First-principles data

Ag5Al3 (R3m), (11-20) surface, 7.3 Å film | PBEsol | E_vac − EF: 4.33 eV
Ta2Nb4C3 (Cm, no. 8), neutral vacant Ta site (site 2 of 2), 27-site supercell | mBEEF | near-Fermi-level density of states (DOS, window half-width ≈ 0.4 eV): 0.472 states/eV per atom
TiTaO4(010) surface (P2/c, no. 13), thickness t = 5.6 Å | r2SCAN+D3(BJ)-ATM (remark: doubtful: it includes the strain energy of another functional's geometry) | surface energy σ: 1.12 J m-2
MnVFe16Pd6 (Fmmm, no. 69) | PBEsol (remark: doubtful) | formation energy per atom: 0.09 eV/atom
MoGe2O6 (C2/c, no. 15) | SevenNet-l3i5 (machine-learned potential) | volume per atom: 13.9 Å³ per atom
LiFeCl4(100) surface (I-4, no. 82), thickness t = 8.4 Å | LDA | calculated E_gap: 0.92 eV
TiAu2Al(110) surface (Fm-3m, no. 225), thickness t = 9.0 Å | EAM (force field) | surface energy σ: 1.00 J m-2
TaMoTe4 (Pmn2_1, no. 31) | HSE06+D3(BJ) (remark: doubtful: it includes the strain energy of another functional's geometry) | formation energy per atom: -0.37 eV/atom
Na2HgSnSe4 (I-4, no. 82) | r2SCAN+D3(BJ) (remark: doubtful: it includes the strain energy of another functional's geometry) | formation energy per atom: -0.75 eV/atom
Pd9CuSn2 (P4/mmm), Ni substituting for Pd (site 1 of 4), 1 in 18 | PET-OMat-S (machine-learned potential) | ΔE_sub: 0.23 eV
CuBiS2(010) surface (Fdd2, no. 43), thickness t = 9.7 Å | r2SCAN+D4 (remark: doubtful: the cells may differ in a second way, such as a distortion that only some of them made, so their differences needn't come from the stated change) | E_vac − E_VBM: 4.62 eV
Cu3Sn (P6_3/mmc, no. 194), Y at the Sn position, 1 in every 6 substituted | PBEsol (remark: doubtful) | ΔE_sub: -0.04 eV
In3GaP2Sb2(11-20) surface (R3m, no. 160), thickness t = 10.8 Å | r2SCAN | surface energy σ: 0.51 J m-2
HfZnAl2 (P4/mmm, no. 123) | HSE06 | near-Fermi-level density of states (DOS, window half-width ≈ 0.4 eV): 0.210 states/eV per atom
BeZn4S5 (I-4m2, no. 119) | mBEEF (remark: doubtful: it includes the strain energy of another functional's geometry) | formation energy per atom: -0.92 eV/atom
Zr2VSe6 (R-3, no. 148) | PBEsol | near-Fermi-level density of states (DOS, window half-width ≈ 0.4 eV): 0.475 states/eV per atom | spin polarisation in the vicinity of the Fermi level: 67.29 % | largest on-site spin moment: 1.191 μ_B
Mg3Pd2Ag3 (P-62m, no. 189), Al at the Mg position, 1 in every 9 substituted | r2SCAN | near-Fermi-level density of states (DOS, window half-width ≈ 0.4 eV): 0.312 states/eV per atom
Ca3PdIn3Ge2 (P-62m, no. 189) | PBEsol | wavenumber of the lowest-lying optical phonon at the Brillouin zone centre (negative if imaginary): 83.52 cm^-1
rock-salt GdP(110) surface, thickness t = 10.0 Å | LDA (VWN) | near-Fermi-level density of states (DOS, window half-width ≈ 0.2 eV): 0.329 states/eV per atom | largest on-site spin moment: 6.969 μ_B
Ba2Zn3TlSn4 (P-4m2) | HSE06 | calculated E_gap: 0.00 eV
SnGe (P2_1, no. 4), neutral vacant Sn site (site 2 of 3), Sn-rich limit, 24-atom supercell | MS-B86bl (remark: doubtful: it includes the strain energy of another functional's geometry) | ΔEf: 1.56 eV
Sc3AuO6(100) surface (P-1, no. 2), thickness t = 9.6 Å | N12-SX | calculated E_gap: 3.91 eV
MoRh2Al (P4/mmm, no. 123) | MACE-MPA-0 (machine-learned potential) (remark: without LO-TO splitting) | highest optical phonon frequency at Γ: 310 cm^-1
YHfNi(101) surface (P4/nmm, no. 129), thickness t = 14.6 Å | HSE12 | E_vac − EF: 2.77 eV